amorphous As25Sn7Se68 | r2SCAN+rVV10 (remark: a learned potential made the glass) | harmonic heat capacity at 100 K 0.220 J/g·K | harmonic heat capacity at 150 K 0.259 J/g·K | harmonic heat capacity at 200 K 0.278 J/g·K | harmonic heat capacity at 250 K 0.288 J/g·K | harmonic heat capacity at room temperature 0.294 J/g·K | harmonic heat capacity at 400 K 0.301 J/g·K
amorphous B58Si27Al15 oxide | r2SCAN+rVV10 (remark: a learned potential made the glass) | harmonic heat capacity at 500 K 1.11 J/g·K | harmonic heat capacity at 600 K 1.19 J/g·K
amorphous In$_{19}$Ge$_{13}$Sb$_{19}$Se$_{49}$ | r2SCAN+rVV10 (remark: a learned potential made the glass) | harmonic heat capacity at 500 K 0.264 J/g·K | harmonic heat capacity at 600 K 0.265 J/g·K
amorphous Ge$_{40}$Te$_{37}$S$_{23}$ | r2SCAN+rVV10 (remark: a learned potential made the glass) | harmonic heat capacity at 100 K 0.206 J/g·K | harmonic heat capacity at 150 K 0.244 J/g·K | harmonic heat capacity at 200 K 0.264 J/g·K | harmonic heat capacity at 250 K 0.275 J/g·K | harmonic heat capacity at room temperature 0.281 J/g·K | harmonic heat capacity at 400 K 0.288 J/g·K
amorphous Hf$_{0.67}$La$_{0.33}$O$_{0.995}$N$_{0.56}$ | r2SCAN+rVV10 (remark: a learned potential made the glass) | harmonic heat capacity at 100 K 0.125 J/g·K | harmonic heat capacity at 150 K 0.177 J/g·K | harmonic heat capacity at 200 K 0.216 J/g·K | harmonic heat capacity at 250 K 0.245 J/g·K | harmonic heat capacity at room temperature 0.265 J/g·K | harmonic heat capacity at 400 K 0.291 J/g·K
amorphous Ni$_{52}$Hf$_{35}$Al$_{13}$ | DFT-r2SCAN (remark: a learned potential made the glass; some cells are partly ordered) | harmonic heat capacity at 100 K 0.164 J/g·K | harmonic heat capacity at 150 K 0.205 J/g·K | harmonic heat capacity at 200 K 0.225 J/g·K | harmonic heat capacity at 250 K 0.236 J/g·K | harmonic heat capacity at room temperature 0.243 J/g·K | harmonic heat capacity at 400 K 0.250 J/g·K
amorphous Si59Ge24Al17 oxide | r2SCAN+rVV10 (remark: a learned potential made the glass) | harmonic heat capacity at 100 K 0.248 J/g·K | harmonic heat capacity at 150 K 0.381 J/g·K | harmonic heat capacity at 200 K 0.491 J/g·K | harmonic heat capacity at 250 K 0.582 J/g·K | harmonic heat capacity at room temperature 0.657 J/g·K | harmonic heat capacity at 400 K 0.770 J/g·K
amorphous Si$_{32}$C$_{63}$H$_5$ (at.%, density 2.462 g/cm³) | r2SCAN+rVV10 (remark: a learned potential made the glass) | harmonic heat capacity at 100 K 0.184 J/g·K | harmonic heat capacity at 150 K 0.352 J/g·K | harmonic heat capacity at 200 K 0.513 J/g·K | harmonic heat capacity at 250 K 0.656 J/g·K | harmonic heat capacity at room temperature 0.778 J/g·K | harmonic heat capacity at 400 K 0.966 J/g·K